According to DFT-r2SCAN, the (10-10) surface plane of Hf5Ge3 (P63/mcm, no. 193) has a work function of 4.39 eV.
At the DFT-r2SCAN level, the (001) surface plane of MnLaB (P4/nmm, no. 129) shows a work function of 3.07 eV.
At the DFT-r2SCAN level, the (11-1) surface plane of Ti4FeS8 (C2/m, no. 12) shows a work function of 5.02 eV.
According to DFT-r2SCAN, the (51-1) surface of Fe8Co2Cu (C2/m) has a work function of 4.78 eV.
According to DFT-r2SCAN, the (101) surface plane of Al2CoFe2B2 (Cmmm, no. 65) has a work function of 4.93 eV.
At the DFT-r2SCAN level, the (001) surface of Ni3B (Pnma) (no spin) shows a work function of 5.06 eV.
According to DFT-r2SCAN, the (10-14) surface of Fe6Zn (R-3m) has a work function of 4.19 eV.
As measured, TiSi2 (Fddd) has a work function of 4 eV (approximate mid-value of reported values). According to DFT-r2SCAN, the (001) surface of C54 TiSi2 (Fddd) has a work function of 3.60 eV.
According to DFT-r2SCAN, the (011) surface plane of SnCrCuSe4 (Imma, no. 74) has a work function of 5.19 eV.
At the DFT-r2SCAN level, the (12-32) surface plane of GaFe4Mn (P-3m1, no. 164) shows a work function of 4.05 eV.
According to DFT-r2SCAN, the (10-1) surface plane of RuSr3O6 (P21/c, no. 14) has a work function of 4.77 eV.
At the DFT-r2SCAN level, the (011) surface of Ti2Ta3W (P-1) shows a work function of 3.51 eV.
At the DFT-r2SCAN level, the (30-1) surface plane of Ni3Fe7 (C2/m, no. 12) shows a work function of 4.79 eV.
According to DFT-r2SCAN, the (301) surface plane of GaCu8 (I4/mmm, no. 139) has a work function of 4.87 eV.
According to DFT-PBEsol, the (310) surface plane of spinel Ti2CuS4 (Fd-3m, no. 227) has a work function of 5.20 eV.
According to DFT-r2SCAN, the (001) surface of BaFe2P2 (I4/mmm) has a work function of 1.51 eV.